We ran r2SCAN meta-GGA on LiTlSSe in I212121 and found that its formation energy is -0.76 eV/atom.
We ran PET-OMAD-S+D3(BJ) (machine-learned potential) on MgGaAlSe3Te in P1 and found that its formation energy is -0.71 eV/atom.
When InAlGa2O6 in Cm is calculated with r2SCAN meta-GGA, the formation energy is -2.29 eV/atom.
We ran r2SCAN+SOC on Sc2PdCuAl4 in Amm2 and found that its formation energy is -0.67 eV/atom.
When TiAuCl6 in P-1 is calculated with HSE06+D3(BJ), the formation energy is -1.12 eV/atom.
When CsSnBr3 in I4/mcm is calculated with r2SCAN meta-GGA, the formation energy is -1.47 eV/atom.
We ran GGA-PBEsol on WPt2Cu in P4/mmm and found that its formation energy is -0.28 eV/atom.
When CdI3 in C2 is calculated with AM05 (remark: doubtful: it includes the strain energy of another functional's geometry), the formation energy is -0.53 eV/atom.